We ran r2SCAN on HSE06 geometries on B on Ga's site next to a vacancy of Ga in wurtzite GaN in P63mc (charge -1, spin 1, about C1 symmetry, nucleus: Ga with 4 N at 1.92 to 1.96 Å, 5.26 Å from the atom with the most spin) (remark: the isotropic part lacks core polarization; in a test radical the isotropic part was over 25% off the all-electron value) and found that its gallium-69 contact hyperfine constant is -49.2 MHz and its axial hyperfine coupling constant b of ⁶⁹Ga (with A∥ = a + 2b) is 0.53 MHz.
We ran PBEsol on HSE06 geometries on a defect pair of a tin-for-gallium substitution and a gallium-site vacancy in indium gallium zinc oxide (InGaZnO4) in #10 (Ga and Zn ordered in rows, charge -1, spin 1/2, about C1 symmetry, nucleus: Ga with 5 O at 1.85 to 2.21 Å, 1.88 Å from the atom with the most spin) (remark: this charge is never the stable one; the isotropic part lacks core polarization) and found that its gallium-69 contact hyperfine constant is -71.6 MHz and its axial hyperfine coupling constant b of ⁶⁹Ga (with A∥ = a + 2b) is -0.42 MHz.
When a defect pair of an aluminum-for-gallium substitution and an oxygen self-interstitial in beta-gallium sesquioxide in #12 (charge -1, spin 1/2, on the Ga site with 6 O at a mean 2.00 Å, about C1 symmetry, nucleus: Ga with 6 O at 1.93 to 2.19 Å, 2.49 Å from the atom with the most spin) is calculated with PBEsol on HSE06 geometries (remark: this charge is never the stable one; the isotropic part lacks core polarization), the gallium-69 contact hyperfine constant is -27.5 MHz and the axial hyperfine coupling constant b of ⁶⁹Ga (with A∥ = a + 2b) is -0.58 MHz.
We ran DD-PBE0 on HSE06 geometries on hydrogen at an interstitial site in zinc-blende gallium monoarsenide in #216 (charge 0, spin 1/2, about C3v symmetry, nucleus: Ga with 4 As at 2.43 to 2.46 Å, 6.8 Å from the atom with the most spin, mean of 3 alike) (remark: this charge is never the stable one; the isotropic part lacks core polarization) and found that its gallium-69 contact hyperfine constant is 70.0 MHz and its axial hyperfine coupling constant b of ⁶⁹Ga (with A∥ = a + 2b) is 1.79 MHz.
We ran r2SCAN on HSE06 geometries on a gallium-for-titanium substitution in rutile titanium(IV) oxide (charge 0, spin 1/2, about C1 symmetry, nucleus: Ga with 6 O at 1.93 to 2.04 Å, part of the defect, 2.04 Å from the atom with the most spin) (remark: the isotropic part lacks core polarization; in a test radical the isotropic part was over 25% off the all-electron value) and found that its gallium-69 contact hyperfine constant is -56.9 MHz and its axial hyperfine coupling constant b of ⁶⁹Ga (with A∥ = a + 2b) is -0.89 MHz.